Within r2SCAN+U, LiNiFeF6 in P42nm is found to have a density of states effective mass for electrons of 17 m_0, an effective conduction band density of states (300 K) of 1.7e+21 cm^-3, a gap to the next-higher conduction band in the same spin channel of 0.00 eV, an opposite-spin CB edge relative to the overall CB minimum of 2.09 eV, a mh* of 27 m_0 and a density-of-states mass md* for holes of 15 m_0.
Within DFT-r2SCAN, CrFe2Ru in P4/mmm is found to have an unscreened free-carrier plasma energy ħω_p of 5.21 eV, a lowest volume plasmon energy Ep of 21.13 eV, a solar absorptance at zero transmittance of 37 %, a luminous transmittance T_lum for a 10 nm thin film of 12 %, a bandwidth of hyperbolic dispersion of 0.00 eV and a ⟨ε2^inter⟩ (800–2500 nm) of 31.
Within DFT-r2SCAN, 193Ir Mössbauer spectroscopy of IrCo₄Fe in P4/mmm is found to have a δ(Ir) relative to metallic Ir of 0.14 mm/s.
Co₂NaAs₃O₁₀ in P1̄ was studied in r2SCAN+U, where its principal EFG component Vzz at the Na site equals 1.32 ×10²¹ V/m², its asymmetry parameter of the electric field gradient at Na equals 0.88, its Na NQCC (absolute value) equals 3.33 MHz and its maximum sodium nuclear quadrupole resonance (NQR) frequency equals 1.87 MHz.
Tc₄ThGe₂ in Cmmm was studied in DFT-r2SCAN, where its electronic density of states at the Fermi level N(EF) equals 0.52 per eV per atom.
Within DFT-r2SCAN, PuGd₂O₆ in P3̄m1 is found to have an absolute value of the spin moment μS at the Gd site (SOC included) of 6.82 μ_B, an absolute value of the spin moment μS at the Pu site (SOC included) of 1.85 μ_B and a total spin magnetic moment with spin-orbit coupling of 15.87 μB per formula unit.
Within DFT-r2SCAN, Al₂Sr₃N₄ in C2/c is found to have an elastic tensor component C46 of 12.0 GPa.
Ag₄HfSc₅ in P4/mmm was studied in DFT-r2SCAN, where its Sc–Ag nearest-neighbor distance equals 2.94 Å and its Sc–Hf nearest-neighbor distance equals 3.18 Å.